Simulation summary

Formula  Symmetry  Method  Remark  Result
Nb2VAu  P4/mmm  r2SCAN meta-GGA  metallic, and in good metals electrons carry most of the heat  bulk over shear modulus 5.14; longitudinal sound speed 4.66 km/s; transverse sound speed 1.83 km/s; mean sound speed 2.07 km/s; Debye temperature 241 K; minimum lattice thermal conductivity 0.71 W/(m K)
ZnRb3Cs3F8  No. 166  r2SCAN meta-GGA  -  field gradient Vzz (Cs) 15.5 ×10²¹ V/m²; field gradient's asymmetry (Cs) 0.96; quadrupole coupling size (Cs) 1.28 MHz; highest NQR line (Cs) 0.248 MHz; field gradient Vzz (Rb) 8.77 ×10²¹ V/m²; field gradient's asymmetry (Rb) 0.48
TiHf  No. 63  r2SCAN meta-GGA  -  absorption of a small sphere in water (400 to 700 nm) 14 μm²/μm³; absorption of a small sphere in water (700 to 1350 nm) 3.7 μm²/μm³
CaBaSi  No. 189  r2SCAN meta-GGA  -  mean Bader charge (Ba) 1.12 e; mean Bader charge (Ca) 1.29 e; mean Bader charge (Si) -2.41 e
MnLiRbSe2  No. 119  r2SCAN+rVV10  -  field gradient Vzz (Rb) -0.63 ×10²¹ V/m²; field gradient's asymmetry (Rb) 0.01; quadrupole coupling size (Rb) 2.04 MHz; highest NQR line (Rb) 1.02 MHz; field gradient Vzz (Li) 0.00 ×10²¹ V/m²; field gradient Vzz (Mn) 1.70 ×10²¹ V/m²
iron telluride  No. 67  r2SCAN+rVV10 shifted to the HSE06 gap  -  computed onset above band gap 0.08 eV; onset of direct absorption at 10 per μm 1.87 eV; direct absorption at 589 nm 36 per μm; efficiency of an ideal solar cell 0.5 μm thick by direct absorption 29.0 %
SnRh4Ca2Sb3  No. 115  r2SCAN meta-GGA  -  mean Bader charge (Ca) 1.44 e; mean Bader charge (Rh) -0.85 e; mean Bader charge (Sn) 0.41 e; mean Bader charge (Sb) 0.03 e
ZnRhNi6  No. 123  r2SCAN meta-GGA  -  absorption of a small sphere in water (400 to 700 nm) 13 μm²/μm³; absorption of a small sphere in water (700 to 1350 nm) 3.1 μm²/μm³
C7H7MnN7O  No. 9  r2SCAN+rVV10  -  electron mass (at 5° from the normal to the ab plane) 4.7 m_e; electron mass (at 5° from a) 11 m_e; electron mass (along b) 17 m_e
AgZr4N2  No. 63  r2SCAN meta-GGA  -  states at the Fermi level per eV per atom of its element (Zr 4d) 0.49; states at the Fermi level per eV per atom of its element (Ag 4d) 0.075; states at the Fermi level per eV per atom of its element (N 2p) 0.068
MoKCl5  No. 15  HSE06 hybrid DFT  -  computed band gap 1.72 eV
La4As2N2Se  No. 12  r2SCAN+rVV10  -  reflectance (450 nm) 32 %; reflectance (550 nm) 31 %; reflectance (633 nm) 29 %; reflectance (650 nm) 29 %